First-principles data

An O atom (bonded to 1 In, 1 Ga and 1 Zn; 2.87 Å from the defect) at an O vacancy (charge 0; the missing O was bonded to 2 In, 1 Ga and 1 Zn; nearest metals Ga at 1.6 Å, Zn at 1.7 Å, In at 2.5 Å, In at 3.2 Å and Ga at 3.8 Å) in amorphous InGaZnO4 of low density (5.24 g/cm³) was studied in DFT-r2SCAN (remark: not checked against measurements; a learned potential made the glass; with the core hole its sign may differ), where its initial-state O 1s core-level shift (CLS) from the mean O binding energy in the defect-free film equals -0.33 eV and its initial-state contribution to the O 1s binding energy shift, referenced to the same atom with no defect present equals -0.34 eV.